Within DFT-r2SCAN, ZnScInF₆ in P312 is found to have an average phonon frequency of the Zn atoms of 180 1/cm, an average phonon frequency of the Sc atoms of 300 1/cm, an average phonon frequency of the In atoms of 49 1/cm and an average phonon frequency of the F atoms of 260 1/cm.
Hole transport in NaGaH₃BP₂O₁₀ in C2/c was studied in r2SCAN + spin-orbit coupling (remark: The holes are so heavy that they may hop rather than move in bands, which the calculation assumes), where its S at carrier concentration 1e+18 cm⁻³ and T = 300 K equals 778 uV/K, its S at carrier concentration 1e+19 cm⁻³ and T = 300 K equals 580 uV/K, its S at carrier concentration 1e+20 cm⁻³ and T = 300 K equals 382 uV/K and its S at carrier concentration 1e+21 cm⁻³ and T = 300 K equals 184 uV/K.
N-type conduction in α-GaAsO₄ was studied in r2SCAN + spin-orbit coupling, where its S at carrier concentration 1e+18 cm⁻³ and T = 300 K equals -385 uV/K, its S at carrier concentration 1e+19 cm⁻³ and T = 300 K equals -196 uV/K and its S at carrier concentration 1e+20 cm⁻³ and T = 300 K equals -60 uV/K.
Within r2SCAN+U, Ba₃CoSn₂O₉ in P-3m1 is found to have an rms vibrational amplitude of barium in the c direction at 298 K of 0.076 Å, an rms thermal displacement of Ba atoms normal to the c axis at 298 K of 0.076 Å, an rms vibrational amplitude of cobalt in the c direction at 298 K of 0.080 Å, an rms thermal displacement of Co atoms normal to the c axis at 298 K of 0.074 Å, an rms vibrational amplitude of tin in the c direction at 298 K of 0.052 Å and an rms thermal displacement of Sn atoms normal to the c axis at 298 K of 0.053 Å.